First-principles data

| crystal | space group | system | theory | remark | result | measured |
|---|---|---|---|---|---|---|
| Ca3As2P | P-62m | +1.5% uniaxial strain along [0001], other dimensions held | r2SCAN meta-GGA | - | ΔE vs. the undeformed cell 1.873 meV atom⁻¹; longitudinal stress in uniaxial tension (+) or compression (−) 1.534 GPa | - |
| SrPb3O4 | Pm | - | r2SCAN+rVV10 | doubtful: the cell and its end members may not have kept one structure | PbO–SrO mixing energy (Pbcm endmembers as reference) 21.98 meV atom⁻¹ | - |
| HfY<sub>2</sub>N<sub>3</sub> | P-3m1 | - | r2SCAN meta-GGA | - | volumetric mass density 8.215 g/cm3; mean nearest-neighbour distance 2.337 Å; unit-cell parameter a 3.346 Å; unit-cell parameter c 8.306 Å; average distance from the N site to its 6 nearest neighbors 2.379 Å | - |
| GaMn<sub>2</sub>Cr | Fm-3m | - | AM05 | doubtful | lowest optical-branch frequency at the BZ center (negative for an imaginary mode) 132.6 cm^-1 | - |
| CaAuZn3 | I4mm | - | HSE06 hybrid DFT | - | volume per atom 19.9 Å³ per atom | - |
| PtCo<sub>3</sub>N | Pm-3m | - | PBEsol+DMFT | - | largest long-lived d-shell local moment in the paramagnetic state 0.892 Bohr magnetons; highest instantaneous on-site magnetic moment of the d electrons 1.652 Bohr magnetons; quasiparticle mass renormalisation 2.437 | - |
| AlK<sub>2</sub>O<sub>2</sub>F | P-3m1 | - | DFT-LDA | - | conduction-band effective mass 0.44 m0 | - |
| Sn<sub>4</sub>NiCu | R-3m | - | HISS | - | theoretical bandgap energy 0.00 eV | - |
| Ga6Se5S | P3m1 | - | HSE06+D3(BJ) | - | formation energy from the elements -0.69 eV per atom | - |
| LaAlPb | I41md | - | GGA-PBEsol | - | formation energy from the elements -0.40 eV per atom | - |
| Cu<sub>4</sub>AgRh | F-43m | - | GGA-PBEsol | - | intraband plasma frequency ω<sub>p</sub> (isotropic average) 4.942 eV; orientation-averaged ρλ product 10.99 10⁻¹⁶ Ω m²; Poisson's ratio (Hill) 0.330; aggregate compressional wave velocity V<sub>P</sub> 5.047 km/s; aggregate shear-wave velocity V<sub>S</sub> 2.545 km/s; Debye characteristic temperature from elastic data 365.1 K | - |
| Zr<sub>3</sub>HfCN<sub>2</sub> | Imm2 | - | r2SCAN+SOC | - | formation energy from the elements -1.43 eV per atom | - |
| Ru<sub>2</sub>BaO<sub>6</sub> | P-31m | - | MGGAC | - | N(E) within ~0.4 eV of E<sub>F</sub> 0.577 states/eV per atom | - |
| ordered Ta<sub>0.2</sub>Nb<sub>0.8</sub> | R-3m | - | HSE06 hybrid DFT | - | N(E) within ~0.2 eV of E<sub>F</sub> 1.125 states/eV per atom | - |
| Cu<sub>3</sub>NiZr<sub>4</sub> | P4/mmm | - | PET-OMat-S (machine-learned potential) | without LO-TO splitting | highest optical phonon frequency at Γ 189 cm^-1 | - |
| Ba2MgRh | R3m | - | SG4 | - | volume per atom 38.0 Å³ per atom | - |
| Al<sub>2</sub>Mg<sub>2</sub>Te<sub>4</sub>Se | P-3m1 | [1-100] axis strained uniaxially by +0.5% | r2SCAN+rVV10 | - | ΔE vs. the undeformed cell 0.143 meV atom⁻¹; longitudinal stress in uniaxial tension (+) or compression (−) 0.309 GPa | - |
| ordered Ta<sub>0.5</sub>Nb<sub>0.5</sub>Mo | P4/mmm | - | DFT-LDA | - | volume per atom 16.0 Å³ per atom | - |
| K3NaN4I2 | Cm | - | GGA-PBEsol | - | theoretical bandgap energy 0.00 eV | - |
| In3Ga3P5Bi | Cm | - | HSE06 hybrid DFT | - | formation energy from the elements -0.29 eV per atom | - |
| D022-Al<sub>3</sub>Mg | - | - | HSE06 hybrid DFT | - | volume per atom 17.7 Å³ per atom | - |
| ordered Ge<sub>0.75</sub>Si<sub>0.25</sub>O<sub>2</sub> | Pmmm | - | rigid-ion Morse (force field) | - | volume per atom 9.1 Å³ per atom | - |
| MgGeO<sub>3</sub> | R32 | in the unit cell of MgSiO<sub>3</sub> | r2SCAN meta-GGA | - | lowest optical-branch frequency at the BZ center (negative for an imaginary mode) 256.1 cm^-1 | - |
| GaAlBaSe<sub>4</sub> | Ama2 | - | HSE06 hybrid DFT | doubtful: it includes the strain energy of another functional's geometry | formation energy from the elements -1.38 eV per atom | - |
| VK<sub>2</sub>Br<sub>3</sub>F | Immm | - | r2SCAN+D3(BJ)-ATM | not the ground state | magnetic moment per atom 0.43 Bohr magnetons per atom | - |
| SnAuSb<sub>2</sub> | Cmmm | at p = 2 GPa | GGA-PBEsol | - | lowest optical-branch frequency at the BZ center (negative for an imaginary mode) 61.18 cm^-1 | - |
| CoMnSrP<sub>2</sub> | I-4m2 | - | r2SCAN meta-GGA | - | formation energy from the elements -0.82 eV per atom | - |
| CdPb<sub>4</sub>STe<sub>4</sub> | R3m | - | GGA-PBEsol | - | bulk modulus K 50 GPa | - |
| SC16 GaAs | Pa-3 | +3% uniaxial strain along [001] | SevenNet-l3i5 (machine-learned potential) | - | ΔE vs. the undeformed cell 4.477 meV atom⁻¹; longitudinal stress in uniaxial tension (+) or compression (−) 2.193 GPa | - |
| Cu2ZnSiS4 | Pmn21 | +1.5% biaxial strain in the (001) plane | r2SCAN meta-GGA | - | theoretical bandgap energy 1.66 eV | unstrained Cu2ZnSiS4 (wurtz-stannite, Pmn21): band gap = 2.97 eV (300 K, indirect) |
| ordered Ba<sub>0.75</sub>Ca<sub>0.25</sub>Te | Cmmm | -2% (001) biaxial strain | r2SCAN meta-GGA | - | theoretical minimum direct band gap 1.832 eV | - |
| ZnHg<sub>3</sub>SeTe<sub>3</sub> | Pmm2 | - | PET-OMAD-S (machine-learned potential) | - | formation energy from the elements -0.21 eV per atom | - |